First-principles data

We ran WC on Sn₃GeO₈ (C222) (remark: doubtful: it includes the strain energy of another functional's geometry) and found that its enthalpy of mixing ΔH_mix from the I41/amd end members SnO₂ and GeO₂ is 30.72 meV per atom.
When CSi₃ (Cm) is calculated with r²SCAN, the volume per atom is 15.1 Å^3/atom.
We ran vdW-DF-cx on Sn₃S₂ (P2₁/m) and found that its formation enthalpy is -0.34 eV per atom.
When a neutral P vacancy (site 2 of 4) in In₅P₄As (Cm) (supercell of 30 atoms) is calculated with SCAN (remark: doubtful), the total magnetic moment per cell is 0.333 μB and the largest local magnetic moment (spin contribution) is 0.034 μB.